DFT results

one extra H2O molecule (intact or dissociated into two OH groups) in a-InGaZnO4 (cooling rate 3 K/ps) (at a site beside a void where it rests at charge 0 as a whole molecule, with O bonded to Zn at 2.08 Å, Fermi level at the conduction band minimum, against water vapour) was studied in DFT-HSE06 (remark: a learned potential made the glass; not checked against measurements, and a related check on crystals missed; without dispersion; one site in one model), where its defect formation energy E^f[X^q] for q = 0 equals -0.12 eV.
CHCHC(O)CHC/Ru(0001) was studied in r2SCAN+rVV10//rev-vdW-DF2 (remark: the same calculation in rev-vdW-DF2 missed its lab check), where its formation energy E_f with respect to gaseous CH4, H2O and H2 equals 4.90 eV.